DFT results

Task: estimate the PET-MAD-S 1.6 (machine-learned potential) result for K2CdSiTe4 (I-42m).
Answer: elastic stiffness constant C44 9.30 GPa, Poisson's ratio (Hill) 0.258, longitudinal sound speed in the polycrystalline material 2.769 km s⁻¹, polycrystalline shear wave velocity 1.581 km s⁻¹ and Debye temperature from elastic wave velocities 162.6 K